DFT results

When Ba3Sr2Ta4O15 [P-3m1] is calculated with r²SCAN, the heat of formation is -3.3 eV atom⁻¹.
When tetragonal Pt3PdNi4(001) surface [P4mm] is calculated with RPBE, the ΔE_H (RPBE) is -0.33 eV, the ΔE_S (RPBE) is -1.614 eV and the ΔE_H* − ΔE_S* (RPBE) is 1.28 eV.
We ran r2SCAN+rVV10 on Ag2HgSiTe2S2 [C2] and found that its shear modulus is 13 GPa and its E is 36 GPa.
We ran r²SCAN on tetragonal TaSe4 [P4/mcc] and found that its computed band gap is 0.0 eV.
When cubic In2Zr3N [P4132] is calculated with r²SCAN, the heat of formation is -0.9 eV atom⁻¹.
We ran HSE on rhombohedral Tl2HgO [R3m] and found that its computed band gap is 0.7 eV.
We ran PBEsol against the same mixture relaxed again on monoclinic SnY5Te5 [C2/m] (compare: mixture) and found that its PBEsol decomposition energy ΔE_decomp (compound minus competing-phase mixture) is -12 meV per atom.
When monoclinic HfCu2K2Se4 [C2/m] is calculated with r²SCAN, the energy cost of the most favourable interchange of two atoms of different species is 1.55 eV.
We ran r2SCAN+rVV10 on triclinic Lu(ClO4)3·3H2O [P-1] and found that its crystal density is 3.19 g/cc, its E_compound − E_competing phases is 59 meV per atom and its cohesive energy E_c is 3.42 eV atom⁻¹.
We ran r²SCAN on CsScW2O8 [P-3m1] and found that its crystal density is 4.64 g/cc, its E_compound − E_competing phases is 9 meV per atom and its cohesive energy E_c is 6.30 eV atom⁻¹.
We ran r²SCAN on orthorhombic CoNd2BaO5(013) surface [Immm] and found that its surface formation energy is 0.9 J m-2.
We ran r2SCAN+U on triclinic Zn8Fe4SbO32P7 [P1] and found that its heat of formation is -2.1 eV atom⁻¹.
We ran r²SCAN on hexagonal ZnTi2N [P63/mmc] and found that its crystal density is 5.59 g/cc, its E_compound − E_competing phases is 38 meV per atom, its cohesive energy E_c is 5.04 eV atom⁻¹ and its total DOS at the Fermi energy is 0.47 per eV per atom.
When orthorhombic Zn2CdSe3 [Imm2] is calculated with r2SCAN+rVV10, the heat of formation is -0.8 eV atom⁻¹.
When triclinic NbTi8Al7N16 [P-1] is calculated with r²SCAN, the crystal density is 5.07 g/cc, the E_compound − E_competing phases is 210 meV per atom, the cohesive energy E_c is 6.11 eV atom⁻¹ and the total DOS at the Fermi energy is 0.32 per eV per atom.
We ran HSEsol on cubic ReHf3Sr24O32 [Pm-3m] and found that its V/N is 17 Å³ per atom.